DFT results

| Crystal | Space group | Case | Method | Remark | Result |
|---|---|---|---|---|---|
| amorphous indium gallium zinc oxide with an atomic ratio of In:Ga:Zn = 2:1:2 | - | O atom (bonded to 2 In and 2 Zn; 3.14 Å from the defect) at interstitial H (charge -1; as a hydroxyl; nearest metals Zn at 2.5 Å, In at 2.7 Å, Ga at 2.7 Å, Ga at 2.9 Å and Ga at 3.0 Å) | r²SCAN | not checked against measurements; a learned potential made the glass; it may ionize in a larger cell; metals trap two of the electrons, and in HSE06 such forms are almost never as stable as charge +1; includes a lasting rearrangement of the glass; without the cell's charged background, about 0.2 eV higher per unit of positive charge; with the core hole its sign may differ | ΔE_B(O 1s, initial state) with respect to the pristine-film O average -0.29 eV; O 1s binding energy shift in the initial-state approximation, relative to the same atom without the defect -0.38 eV |
| Al(dmap)I adsorbed on Al/Ni-terminated NiAl(110) | - | dmap: 1-dimethylamino-2-propoxide | rev-vdW-DF2 | - | sum of net atomic Bader charges over the adsorbate 0.27 e; ΔΦ (after minus before adsorption) at one adsorbate per 0.94 nm² -1.55 eV; maximum harmonic vibrational wavenumber of the adsorbate 3051 1/cm |
| bixbyite In2O3 | Ia-3 | interstitial O, charge -1, spin 1/2, about C1 symmetry, nucleus: O with 4 In at 2.14 to 2.21 Å, 2.67 Å from the atom with the most spin | DD-PBE0 on HSE06 geometries | this charge is never the stable one | isotropic ¹⁷O hyperfine constant A_iso -9.53 MHz; A_dip(¹⁷O) (A∥ = A_iso + 2A_dip) -7.86 MHz; quadrupolar coupling constant χ of oxygen-17 1.42 MHz; net spin within the atom's Voronoi cell 0.042 electrons |
| CH3CH(CH3)NC(CH3)NC(CH3)CH3 adsorbed on Ni-terminated δ-Ni2Si(100) (axes b < a < c) | - | - | rev-vdW-DF2 | - | ΔZPE_ads 0.03 eV; sum of net atomic Bader charges over the adsorbate -0.30 e; ΔΦ (after minus before adsorption) at one adsorbate per 1.57 nm² -0.98 eV; maximum harmonic vibrational wavenumber of the adsorbate 3074 1/cm |
| fluorine transfer from adsorbed TaF₃ to the N-terminated ε-TaN(10-11) surface to form adsorbed TaF₂ | - | - | optB88-vdW//rev-vdW-DF2 | the same calculation in rev-vdW-DF2 missed its lab check | E_TS − E_IS, with the adsorbed reactant as initial state 0.42 eV; transition-state energy referenced to the vapour-phase reactant -4.47 eV |
| InP | - | substitutional B impurity at the In site, neutral charge state, defect density 1×10²⁰ cm⁻³ | PBEsol (partly with r2SCAN force constants) + T-matrix and Boltzmann transport | the same calculation in r2SCAN missed its lab check | LTC at 300 K with a 20 nm boundary MFP 3.30 W/(m K); LTC at 300 K with a 100 nm boundary MFP 6.78 W/(m K); LTC at 300 K with a 1000 nm boundary MFP 13.3 W/(m K) |
| low-density a-InGaZnO₄ (ρ = 5.24 g/cm³) | - | O atom (bonded to 1 In and 2 Ga; 3.89 Å from the defect) at an O vacancy (charge 0; the missing O was bonded to 2 In and 1 Zn; nearest metals In at 1.8 Å, Zn at 2.1 Å, In at 2.5 Å, Ga at 3.1 Å and Ga at 3.6 Å) | r²SCAN | such values missed their lab check; a learned potential made the glass; the sign means little, as η is near 1 | NQCC C_Q for ¹⁷O -5.42 MHz; quadrupolar asymmetry 0.95 |
| In,Ta-codoped polar orthorhombic Hf₀.₅Zr₀.₅O₂ (Pca2₁) with 6.25% In and 6.25% Ta on the cation sites | - | at zero stress, single quasirandom Hf₁₄Zr₁₄In₂Ta₂O₆₄ supercell without domain walls, tensor axes: 1 long axis, 3 along P (P = 0 in fluorite) | DFT-LDA | not checked against measurements | d33 -2.9 pm/V; d31 -2.0 pm/V; d32 -1.9 pm/V; d15 -2.1 pm/V; d24 8.1 pm/V; d33,f with in-plane substrate clamping, along c -4.27 pm/V |